{"formula": "gas-phase dissociative electron attachment e⁻ + GeCl2(NHMe2) → GeCl(NHMe2)⁻ (as loosely held pieces) + Cl", "xc": "ωB97M-V//ωB97X-D3(BJ)", "remark": "not checked against measurements", "thermodynamic threshold energy at 0 K [eV]": 3.67}
{"formula": "the gas-phase dissociative ionization e⁻ + AsH2(OtBu) → AsH(OtBu)⁺ + H + 2 e⁻", "xc": "PBE0-D3(BJ)//ωB97X-D3(BJ)", "remark": "not checked against measurements", "thermodynamic threshold energy at 0 K [eV]": 10.36}
{"formula": "the gas-phase ion-pair formation e⁻ + Co(SiH3)(CO) → Co(SiH3)⁻ + CO⁺ + e⁻", "xc": "r2SCAN-D4//ωB97X-D3(BJ)", "remark": "not checked against measurements; the double hybrid and the other functionals disagree; a ground state's spin is unsure", "thermodynamic threshold energy at 0 K [eV]": 14.59}
{"formula": "gas-phase dissociative attachment (e + NbO(OH) → OH + NbO⁻)", "xc": "ωB97M-V//ωB97X-D3(BJ)", "remark": "not checked against measurements", "thermodynamic threshold energy at 0 K [eV]": 3.55}
{"formula": "the gas-phase dissociative electron attachment e⁻ + Nb(O)Me3 → Nb(O)Me2 + CH3⁻", "xc": "CCSD(T)//ωB97X-D3(BJ)", "remark": "not checked against measurements; some of this molecule's thresholds have a large triples correction", "thermodynamic threshold energy at 0 K [eV]": 3.07}
{"formula": "dissociative attachment reaction e⁻ + [GaF3]2(g) → GaF3⁻(g) + GaF3(g)", "xc": "r2SCAN-D4//ωB97X-D3(BJ)", "remark": "not checked against measurements", "thermodynamic threshold energy at 0 K [eV]": -0.12}
{"formula": "the gas-phase dissociative electron attachment e⁻ + Nb(OEt)2 → Nb(OEt)⁻ + OEt", "xc": "ωB97M-V//ωB97X-D3(BJ)", "remark": "not checked against measurements; a structure keeps a stray imaginary mode", "thermodynamic threshold energy at 0 K [eV]": 4.37}
{"formula": "F atom elimination from TaH2F upon gas-phase electron capture to leave the TaH2⁻ anion", "xc": "PBE0-D3(BJ)//ωB97X-D3(BJ)", "remark": "not checked against measurements; a ground state's spin is unsure", "thermodynamic threshold energy at 0 K [eV]": 5.93}